* HgCd6Se7 (R3m, No. 160): PET-OMAD-S+D3(BJ) (machine-learned potential) (remark: without LO-TO splitting) highest zone-center phonon 202 cm-1
* HfCdZn3O6 (R3m, No. 160): MACE-MPA-0 (machine-learned potential) (remark: without LO-TO splitting) highest zone-center phonon 613 cm-1